Calculated properties

We ran r2SCAN+rVV10 on Li6Co3I14 (P2/m, No. 10) and found that its computed band gap is 0.08 eV.